Simulation summary

| compound | symmetry | method | result |
|---|---|---|---|
| MgPuBr$_4$ | P2/m | r2SCAN+rVV10 | sizes of spin moments (with spin-orbit coupling, Pu) 5.20 μB; net spin moment (with spin-orbit coupling) 5.88 μB per formula unit |
| CrPdPt$_2$ | P4/mmm | DFT (r2SCAN) | sizes of spin moments (with spin-orbit coupling, Cr) 3.30 μB |
| NaPuWO$_4$(SeO$_4$) | I$\bar{4}$ | r2SCAN+U | sizes of spin moments (with spin-orbit coupling, Pu) 4.29 μB; net spin moment (with spin-orbit coupling) 4.84 μB per formula unit |
| Mn5Pd6Sb | P2/m | DFT (r2SCAN) | sizes of spin moments (with spin-orbit coupling, Mn) 4.14 μB |
| WCr$_4$Pt | F$\bar{4}$3m | DFT (r2SCAN) | sizes of spin moments (with spin-orbit coupling, Cr) 0.67 μB |
| TiWFe4 | F-43m | DFT (r2SCAN) | sizes of spin moments (with spin-orbit coupling, Ti) 0.32 μB; sizes of spin moments (with spin-orbit coupling, Fe) 2.45 μB; net spin moment (with spin-orbit coupling) 8.90 μB per formula unit |
| Ac$_3$Cu$_2$CoO$_9$ | P$\bar{3}$m1 | r2SCAN+U | sizes of spin moments (with spin-orbit coupling, Cu) 0.58 μB; sizes of spin moments (with spin-orbit coupling, Co) 1.71 μB |
| CoPt$_6$In | P4/mmm | DFT (r2SCAN) | sizes of spin moments (with spin-orbit coupling, Co) 2.38 μB; net spin moment (with spin-orbit coupling) 3.62 μB per formula unit |